Simulation summary

[DFT-r2SCAN] hydrogen segregated at the Ru(0001)∥O-terminated α-quartz SiO2(0001) coincidence interface, 1 solute per 0.82 nm², 13:4 surface unit cell match, twist angle 13.9°, SiO2 strain -0.9% and -0.9% (remark: not checked against measurements; an idealized interface, with no sites tried inside the SiO2; includes a shift of the silica, which depends on the coverage): minimum segregation energy over all sites, relative to an interstitial site in bulk Ru (negative if bound) = -1.33 eV